Calculated properties

GaNbO4 (No. 216) by DFT (PBEsol) → energy of formation -2.34 eV/atom
Al2Ge (No. 164) by BEEF-vdW → calculated band gap 0.00 eV
SrRhNi (Imma) by SCAN → density of states within about 0.2 eV of the Fermi level 0.765 states/eV per atom
CO2 (C2), -3% biaxial strain in the (001) plane, other dimensions held by DFT (PBEsol) → energy relative to the unstrained cell 18.14 meV/atom, mean in-plane stress, positive in tension -11.16 GPa
Ga3AlP3Sb (No. 38), lattice parameters set to Ga3AlP3As values by hybrid DFT (HSE06) → calculated band gap 1.05 eV
Si2CGe (No. 25), uniaxial strain ε = -0.75% along [010] by PET-MAD-S 1.6 (machine-learned potential) → energy relative to the unstrained cell 0.455 meV/atom, uniaxial stress, positive in tension -1.256 GPa
BaIrPdO6 (No. 149), -1.6% isotropic strain within the (0001) plane by DFT (PBEsol) → volume 14.7 Å³/atom
Si2STe3 (No. 8) by DFT (r2SCAN) (remark: doubtful: it includes the strain energy of another functional's geometry) → energy of formation -0.22 eV/atom
CaRh2GeP (I4mm) by DFT (PBEsol) → volume 16.4 Å³/atom
K6H4IBr (C2/m) by PET-OMat-S (machine-learned potential) → lowest optical phonon at the zone centre (negative if imaginary) 43.44 cm⁻¹
Nb8MoW (No. 2) by DFT (PBEsol) → volume 17.0 Å³/atom
LaH2Br (R-3m), at 3 GPa by TASK → calculated band gap 3.43 eV
MgSiO3 (No. 72), shear strain of +1.12% between the [001] and [010] directions by optB88-vdW → calculated band gap 4.34 eV; vs measured: unstrained MgSiO3 (enstatite, Pbca): band gap 8.8 eV (300 K, normal-incidence specular reflectance)
AgHgPSe4 (No. 7) by r²SCAN+D3(BJ)-ATM (remark: doubtful: it includes the strain energy of another functional's geometry) → energy of formation -0.19 eV/atom
AlSc2In (No. 123) by BEEF-vdW (remark: doubtful: differences from other cells or methods may come from unequal k-meshes, smearings or other settings; without LO-TO splitting) → top optical phonon 267 cm-1
HfTiNbSn (No. 99) by DFT (PBEsol) → energy of formation -0.30 eV/atom